formula  symmetry  case  functional  volume [Å³/atom]
orthorhombic ordered Nb3In0.25Al0.75  Pmmm  uniaxial [010] strain of -1.5%  DFT-PBEsol  17.2